Computed values

r2SCAN ΔSCF on r2SCAN+rVV10 geometries run on amorphous InGaZnO4 with 6.9 OH per nm², O atom (bonded to H and C; donating an H bond to O) of intact adsorbed acetic acid, coverage 0.86 per nm² (remark: not checked against measurements; one small patch, and a learned potential made the glass; the surface is metastable, as it has a lower form) finished: ΔBE(O 1s) vs. O bonded to H and C in AcOH(g) = -1.83 eV, initial-state part of the O 1s shift (relative to O bonded to H and C in gaseous AcOH) = -0.03 eV, final-state (screening) part of the O 1s shift (relative to O bonded to H and C in gaseous AcOH) = -1.80 eV